1. bare GaSb(110), etch step *SbH + HBr(g) → Br (on 1 Ga) + *SbH-H (HBr splitting its H-Br bond; once the site has reacted with 1 HBr), 1.58 nm² cell: r²SCAN+rVV10 (remark: its k-points omit Γ, so the gap may be too wide) vacuum-aligned HOMO level of the starting slab -5.32 eV, lowest unoccupied level of the slab relative to the vacuum level before reaction -4.00 eV
2. a-SiO2 (4.1 OH/nm²), reaction O-H* + O-Ti(OEt)3* → (O)2Ti(OEt)2* + EtOH (later ligand exchange; following O-H* + Ti(OEt)4 → O-Ti(OEt)3* + EtOH; the grafted Ti is bonded to one O of the surface), 1.45 nm² cell: r²SCAN+rVV10 (remark: may be largely strain; one patch of a glass that a learned potential made) E_HOMO (slab, vs. vacuum, after reaction, any gas product removed) -7.28 eV, position of the reacted slab's lowest empty electronic state relative to E_vac after release of any product gas -2.91 eV, outward dipole of the supercell after the reaction and removal of any gaseous by-product, minus that of the pre-reaction surface -0.05 e Å
3. (100) germanium with a 2×1 dimer reconstruction and every dimer atom singly H-terminated, etch step (*Ge)2(*GeH)Ge• + CHF3(g) → (*Ge)2(*GeH)GeF + CHF2(g) (the dangling bond taking F from CHF3), 1.28 nm² cell: r²SCAN+rVV10 (remark: its k-points omit Γ, so the gap may be too wide) vacuum-aligned HOMO level of the starting slab -4.93 eV, lowest unoccupied level of the slab relative to the vacuum level before reaction -4.18 eV, highest occupied eigenvalue of the reacted slab, referenced to the vacuum level, with no gas-phase products present -5.22 eV
4. hydroxylated α-Al2O3(0001), with 15.3 bridging OH per nm², reaction O-H* + Ge(NMe2)4 → O-Ge(NMe2)3* + HNMe2 (first ligand exchange), 1.37 nm² cell: r²SCAN+rVV10 vacuum-referenced highest occupied level of the unreacted slab -5.56 eV, slab LUMO energy relative to vacuum before the reaction step -0.60 eV, E_HOMO (slab, vs. vacuum, after reaction, any gas product removed) -4.64 eV, position of the reacted slab's lowest empty electronic state relative to E_vac after release of any product gas -0.62 eV
5. Si(110), with one H on each top Si atom, etch step H2O2(g) → H2O (near the surface, with no covalent bond to it) + O (on the site's own Si and its neighbour Si), with the surface's Si-Si (the named bond) parted (the first reaction of H2O2 near the Si-Si chain bond of (*Si)(*SiH)2SiF), 1.25 nm² cell: r²SCAN+rVV10 (remark: its k-points omit Γ, so the gap may be too wide) vacuum-aligned HOMO level of the starting slab -5.45 eV, lowest unoccupied level of the slab relative to the vacuum level before reaction -3.37 eV
6. β-Si3N4(0001) slab with 6.0 NH2 and 6.0 NH surface sites per nm², reaction N-H* + N-Si(NH2)3* → (N)2Si(NH2)2* + NH3 (condensation; following N-H* + SiCl4 → N-SiCl3* + HCl and then N-SiCl3* + NH3 → N-SiCl2(NH2)* + HCl and then N-SiCl2(NH2)* + NH3 → N-SiCl(NH2)2* + HCl and then N-SiCl(NH2)2* + NH3 → N-Si(NH2)3* + HCl; the grafted Si is bonded to one NH of the surface), 1.50 nm² cell: r²SCAN+rVV10 E_HOMO (slab, vs. vacuum, after reaction, any gas product removed) -4.38 eV, position of the reacted slab's lowest empty electronic state relative to E_vac after release of any product gas -0.66 eV, outward dipole of the supercell after the reaction and removal of any gaseous by-product, minus that of the pre-reaction surface -0.05 e Å
7. (2×1) Si0.5Ge0.5(100) with one hydrogen atom chemisorbed on each atom of the surface dimers, etch step (*Ge)2(*SiH)Ge• + SF4(g) → (*Ge)2(*SiH)GeF + SF3(g) (the dangling bond taking F from SF4), 1.22 nm² cell: r²SCAN+rVV10 (remark: a structure isn't fully relaxed; its k-points omit Γ, so the gap may be too wide; one random arrangement of the alloy) highest occupied eigenvalue of the reacted slab, referenced to the vacuum level, with no gas-phase products present -5.38 eV, bottom of the slab's unoccupied states relative to vacuum at the end of the step, with any evolved gas removed -3.73 eV
8. hydroxylated monoclinic HfO2(-111), with 2.3 terminal OH, 2.3 bridging OH and 2.3 H2O per nm², reaction O-H* + SiCl4 → O-SiCl3* + HCl (first ligand exchange), 1.31 nm² cell: r²SCAN+rVV10 (remark: other bonds change too) E_HOMO (slab, vs. vacuum, after reaction, any gas product removed) -6.84 eV, position of the reacted slab's lowest empty electronic state relative to E_vac after release of any product gas -2.05 eV, outward dipole of the supercell after the reaction and removal of any gaseous by-product, minus that of the pre-reaction surface -0.21 e Å
9. monolayer MoS2, after replacing 8.6 S per nm² by Cl, 1.40 nm² cell: r²SCAN+rVV10 (remark: a rebuilt layer, which a real surface needn't reach) energy of the slab's highest occupied electronic state, with the vacuum level at zero -4.92 eV, lowest unoccupied state of the slab, referenced to the vacuum level -4.49 eV
10. 4H-SiC(000-1), with one H on each top C atom, etch step H2O2(g) → H2O (near the surface, with no covalent bond to it) + O (on the site's neighbour Si and a further C), with the surface's Si-C parted (the first reaction of H2O2 near the C-Si back bond of (*Si)3CH), 0.98 nm² cell: r²SCAN+rVV10 (remark: on the hexagonally stacked one of this polytype's two terraces) vacuum-aligned HOMO level of the starting slab -4.09 eV, lowest unoccupied level of the slab relative to the vacuum level before reaction -1.16 eV, outward dipole moment of the cell with the products adsorbed, relative to the unreacted surface -0.21 e Å
11. amorphous Ta2O5 with 4.7 OH per nm², reaction O-TiCl3* + H2O → O-TiCl2(OH)* + HCl (co-reactant's ligand exchange; following O-H* + TiCl4 → O-TiCl3* + HCl; the grafted Ti is bonded to two O and one OH of the surface), 1.27 nm² cell: r²SCAN+rVV10 (remark: one patch of a glass that a learned potential made) vacuum-referenced highest occupied level of the unreacted slab -7.73 eV, slab LUMO energy relative to vacuum before the reaction step -4.62 eV, E_HOMO (slab, vs. vacuum, after reaction, any gas product removed) -7.74 eV, position of the reacted slab's lowest empty electronic state relative to E_vac after release of any product gas -4.46 eV
12. diamond(111), with one H on each top C atom, etch step (*C)3CH + HF(g) → (*C)2CHF + *CH (HF breaking the C-C back bond), 0.88 nm² cell: r²SCAN+rVV10 (remark: its k-points omit Γ, so the gap may be too wide) vacuum-aligned HOMO level of the starting slab -3.98 eV, lowest unoccupied level of the slab relative to the vacuum level before reaction -0.61 eV
13. hydroxylated monoclinic ZrO2(-111), with 4.5 bridging OH per nm², reaction O-H* + Sn(NMe2)4 → O-Sn(NMe2)3* + HNMe2 (first ligand exchange), 1.33 nm² cell: r²SCAN+rVV10 E_HOMO (slab, vs. vacuum, after reaction, any gas product removed) -5.18 eV, position of the reacted slab's lowest empty electronic state relative to E_vac after release of any product gas -1.85 eV, outward dipole of the supercell after the reaction and removal of any gaseous by-product, minus that of the pre-reaction surface 0.45 e Å